Calculated properties

Within ωB97M-V/SMD//B3LYP-D4, the second transition state in the aqueous oxidation of the Ge-Si bond of Ge(OH)2-Si on an edge of a ten-atom cage cut from silicon and capped with H, as on a (100) face, with Si elsewhere (a cluster model of SiGe) by HO2⁻ (3 further explicit waters, etchant at 1 mol/L, multistep oxidation; at this point: Ge-O forms, Ge-Si breaks and O-O breaks) is found to have a Ge-Si WBO (bond to leaving group) of 0.34, a charge of the central Ge in Knizia's intrinsic atomic orbital scheme of 0.66 e, a charge of the departing Si atom in the intrinsic atomic orbital basis of 0.57 e and a Ge-O Wiberg bond order (forming bond) of 0.17.

dissociation of adsorbed TiI4 into TiI3* and I* on Al-terminated Al3Ti(110) bearing 5.7 C2H5 per nm² (cell cross-section 1.4 nm^2) was studied in harmonic transition-state theory on rev-vdW-DF2 (remark: this method missed its lab check on clean surfaces' barriers; the saddle has no imaginary mode on a rigid slab; the program warned about an electronic state; the layer rearranges into a higher form than its reference, and a lower one may exist; may be too fast, as any rise to the separated fragments isn't counted), where its base-10 logarithm of the forward reaction rate constant in s⁻¹ at 200 °C equals 1.5, its base-10 logarithm of the forward reaction rate constant in s⁻¹ at 300 °C equals 3.4, its base-10 logarithm of the forward reaction rate constant in s⁻¹ at 400 °C equals 4.7 and its base-10 logarithm of the reaction probability per incident gas molecule at 300 °C, if not blocked by the layer equals -10.1.

An O atom (in C9H17N2O3Zr; bonded to 2 O) of the adsorbed product of the step O-Zr(C5H5)(NMe2)2* + O3 → O-Zr(C5H5)(NMe2)(NMeCH2-OOOH)* (earlier: ZrCp(NMe2)3 binds at O-H and loses NMe2 as HNMe2) on α-cristobalite SiO2(101) with 4.9 Q³ silanols/nm² (surface concentration Γ = 0.61 nm⁻²) was studied in r2SCAN+rVV10 (remark: the product may have lower forms), where its O–O bond length equals 1.43 Å and its height above the topmost non-hydrogen atom of the adsorbate-free surface equals 1.1 Å.

the reaction SiH3Cl* → SiH2Cl* + H* on Co/Si-terminated CoSi(100) precovered with 4.3 PF3 per nm² (1.17 nm² cell) was studied in harmonic transition-state theory on RPBE//rev-vdW-DF2 (remark: it may split as it lands), where its base-10 logarithm of the forward reaction rate constant in s⁻¹ at 200 °C equals 10.9, its base-10 logarithm of the forward reaction rate constant in s⁻¹ at 300 °C equals 11.2 and its base-10 logarithm of the forward reaction rate constant in s⁻¹ at 400 °C equals 11.5.

Within ωB97M-V/SMD//B3LYP-D4, Si-Si bond cleavage in Si(SiH3)2(OH)-SiH3 (a cluster model of silicon) by OH⁻ in aqueous solution (2 additional explicit H₂O, etchant at 1 mol L⁻¹, associative reaction path) (remark: this method missed its lab check) is found to have an electronic energy change from the isolated reactants to the product complex of -156.1 kJ/mol.

Within optB88-vdW//rev-vdW-DF2, the reaction CH2C(O)CHC(CH2)O* + O* → CH2C(O)CHC(CH)O* + OH* on Ir(100) (remark: the same calculation in rev-vdW-DF2 missed its lab check) is found to have an activation barrier with respect to the separately adsorbed reactants of 1.18 eV.

near-interfacial V_O in an amorphous La2O3/HfO2 bilayer, both layers amorphous (5.2 Å deep in a-HfO2 from interface 2, bonded to 3 Hf, for EF at the valence band edge of a-La2O3 and O2 molecules as the reservoir) was studied in HISS (remark: one site in one model; not checked against measurements), where its E^f (q = -1) equals 11.27 eV and its E^f (q = -2) equals 16.15 eV.

Within DFT-HSE06, the oxygen-vacancy–hydrogen complex near the interface of o-Hf0.5Zr0.5O2(100) grown on a-SiO2 (z = 1.9 Å into amorphous SiO2, with z = 0 at interface 1) (remark: one site in one model; the passivant doesn't stay bonded at the defect) is found to have a spin-only total magnetic moment of the supercell, charge state +1 of 0.00 μB, a H–O bond length, the shortest bond of the H atom, in charge state +1 of 0.963 Å and a partial charge of the hydrogen atom from intrinsic atomic orbitals, charge state +1 of 0.42 e.

Within DD-PBE0 on HSE06 geometries, a Ru-for-Sn substitution in rutile tin dioxide in P4_2/mnm, no. 136 (charge 0, spin 1, about D2h symmetry, nucleus: Sn with 6 O at 2.06 to 2.07 Å, 3.19 Å from the atom with the most spin, mean of 2 alike) (remark: the isotropic part lacks core polarization) is found to have an isotropic ¹¹⁹Sn hyperfine coupling constant A_iso of 62.8 MHz and an anisotropic ¹¹⁹Sn hyperfine coupling constant b (A∥ = a + 2b) of 0.97 MHz.

A C-for-N substitution in sinoite (disilicon dinitride oxide) (spin-polarized, total moment 1 μB at charge state 0 and 0 μB at charge state -1) was studied in DFT-HSE06 (remark: such barriers missed their lab check, and real ones can be far lower), where its classical activation energy for electron capture at charge 0, from the CC diagram equals 2.38 eV, its Marcus activation energy for electron capture by the defect in charge state 0 equals 2.27 eV, its classical hole capture barrier at charge -1 from the configuration coordinate diagram equals 0.85 eV and its Marcus-theory energy barrier to hole capture, initial charge -1 equals 0.74 eV.

An Ag-for-Al substitution in ordered Ga0.75Al0.25P in P-43m, no. 215 (atomically ordered alloy) was studied in DD-RSH-CAM, where its r_min(Ag–P), charge state q = +1 equals 2.48 Å, its magnitude of the Ag displacement from its lattice site for defect charge +1 equals 0.01 Å, its r_min(Ag–P), charge state q = 0 equals 2.42 Å, its magnitude of the Ag displacement from its lattice site for defect charge 0 equals 0.09 Å, its r_min(Ag–P), charge state q = -1 equals 2.44 Å and its magnitude of the Ag displacement from its lattice site for defect charge -1 equals 0.02 Å.

A P-for-Si substitution paired with a Sc-for-Si substitution in 4H-silicon carbide (4H polytype, charge +1, spin 1/2, on the quasi-cubic site of Si and the quasi-cubic site of Si, about C1 symmetry, nucleus: Si with 4 C at 1.87 to 1.88 Å, 1.87 Å from the atom with the most spin) was studied in PBEsol on HSE06 geometries (remark: the isotropic part lacks core polarization), where its A_iso(²⁹Si) equals 14.2 MHz and its axial component b of the ²⁹Si hyperfine tensor (A∥ = a + 2b) equals -0.95 MHz.

gaseous RuCl(CO) (name: carbonylchlororuthenium) was studied in binary-encounter-Bethe (BEB) theory on G0W0 levels//ωB97X-D3(BJ) (remark: not checked against measurements; a ground state's spin is unsure), where its total electron-impact ionization cross section at 70 eV equals 12.5 Å², its total electron-impact ionization cross section at 100 eV equals 12.2 Å², its total electron-impact ionization cross section at 200 eV equals 9.87 Å², its total electron-impact ionization cross section at 500 eV equals 5.90 Å² and its total electron-impact ionization cross section at 1000 eV equals 3.61 Å².

Within DD-r2SCAN, a Zr-for-Hf substitution paired with a Zr-for-Hf substitution in monoclinic hafnium oxide (spin-polarized, total moment 0 μB at charge state 0 and 1 μB at charge state -1) (remark: the host also self-traps holes; such values missed their lab check) is found to have an Eem^vert (h⁺ capture, initial q = -1) of 5.00 eV.

Within RPBE on r2SCAN geometries, solute W atoms in Ni3Si (trinickel silicide) in Pm-3m, no. 221 (element-rich limits at μi = μi(pure element) or where a vacancy formation energy reaches zero, other compounds neglected) (remark: the same calculation in r2SCAN missed its lab check; this route is in doubt) is found to have an equilibrium Ea for Ni-vacancy-assisted diffusion from the ground-state site, Ni-rich of 3.87 eV and an activation energy for Ni-vacancy-mediated diffusion at equilibrium under Si-rich conditions, referenced to the most stable site of 1.50 eV.

bond scission in adsorbed SiCl3N(CH3)2 yielding SiCl2N(CH3)2* + Cl* on the Ni/Si termination of NiSi(010) (Miller indices for b < a < c) was studied in harmonic transition-state theory on RPBE//rev-vdW-DF2 (remark: the reactant is unbound in this method, so this means little), where its base-10 logarithm of the forward reaction rate constant in s⁻¹ at 200 °C equals 3.5, its base-10 logarithm of the forward reaction rate constant in s⁻¹ at 300 °C equals 4.8 and its base-10 logarithm of the forward reaction rate constant in s⁻¹ at 400 °C equals 5.8.

Within DFT-HSE06, N on O's site in ZrSiO4 in I41/amd (charge +2, spin 1/2, about C1 symmetry, nucleus: O with 1 Si at 1.60 Å and 2 Zr at 2.15 to 2.35 Å, 2.5 Å from the atom with the most spin) (remark: a lower, rearranged state exists) is found to have a ¹⁷O isotropic hyperfine coupling constant of -5.88 MHz, a ¹⁷O anisotropic hfi parameter (A∥ − a)/2 of -8.28 MHz, an oxygen-17 quadrupole coupling constant (QCC) of -2.95 MHz, an EFG asymmetry parameter η of 0.73, a site spin magnetisation (Voronoi-cell integration) of 0.046 electrons and a Ns↑ − Ns↓ in the atom's PAW sphere of 0.001 electrons.

A Re-for-Al substitution in AlN (aluminum nitride) (spin-polarized, total moment 1 μB at charge state +3 and 2 μB at charge state +2) was studied in DFT-r2SCAN (remark: this method missed its lab check), where its trap level Et − Ev (+2/+3) equals 0.15 eV and its trap depth Ec − Et (+2/+3) equals 4.75 eV.

Within optB86b-vdW on r2SCAN geometries, a Pd-for-N substitution in Mo2N (dimolybdenum nitride) in I4_1/amd, no. 141 (remark: not checked against measurements; the host's order may not be its lowest; the perfect host can distort, which makes this less sure) is found to have a solution energy of Pd relative to bulk Pd and N2 of 6.09 eV.

Au diffusion by exchange with a vacancy in Zr (zirconium) in P6_3/mmc, no. 194 (substituting for Zr, as a complex with a vacant Zr site) was studied in PBEsol on r2SCAN geometries (remark: not checked against measurements), where its migration barrier within the (001) plane equals 0.93 eV, its upper bound on the migration barrier for three-dimensional diffusion equals 1.03 eV, its peak energy of the highest impurity–vacancy exchange step, measured from the most strongly bound impurity–vacancy pair equals 0.93 eV and its Eb(solute–vacancy), with Eb > 0 for attraction equals 0.11 eV.

Within r2SCAN+rVV10//rev-vdW-DF2, H2O2(ads) → OOH(ads) + H(ads) on Mo(110) at a PhEt precoverage of 1.7 nm⁻² (1.75 nm² cell, PhEt: ethylbenzene) (remark: the same calculation in rev-vdW-DF2 missed its lab check on clean surfaces' barriers; the search may have missed a lower arrangement of the layer; only an estimate, as no saddle converged; a reactant or product has no intact minimum; the clean surface's cell may differ in width; the clean surface's value is doubtful) is found to have a change in transition-state energy from the clean surface, with both energies relative to the gas of 0.19 eV.

Within DFT-HSE06, Hf on La's site next to Hf on La's site in hexagonal La2O3 in P-3m1 (charge -1, spin 1/2, about C1 symmetry, nucleus: Hf with 5 O at 2.05 to 2.16 Å, part of the defect, 7.63 Å from the atom with the most spin) (remark: this charge is never the stable one; the cell is far too small for this state) is found to have a site spin magnetisation (Voronoi-cell integration) of 0.002 electrons and an atomic d spin population ρd (PAW sphere) of 0.001 electrons.

Within optB88-vdW//rev-vdW-DF2, adsorbed RuCl2(CO)3 on Ru(0001) with preadsorbed B at 23.9 atoms/nm² (cell cross-section 1.59 nm^2) (remark: the same calculation in rev-vdW-DF2 missed its lab check on clean surfaces; an adsorbed state may be short-lived; the search may have missed a lower arrangement of the layer) is found to have a chemisorption or physisorption energy (negative if bound) of -2.81 eV.

Hf(N(CH3)2)4(NH2) adsorbed on Hf/N-terminated HfN(100) was studied in rev-vdW-DF2, where its q_ads (Bader) equals -1.10 e, its work function shift on adsorption at 1 adsorbate per 1.54 nm² equals -0.13 eV and its upper end of the adsorbate's harmonic vibrational spectrum equals 3452 cm^-1.